Computed values

crystal; space group; method; remark; formation energy referenced to the P-3 phases of SeP2O6F2 and SeAs2O6F2 [meV atom⁻¹]
SeAsPO6F2; P3; DFT (LDA); doubtful: it includes the strain energy of another functional's geometry; 2.364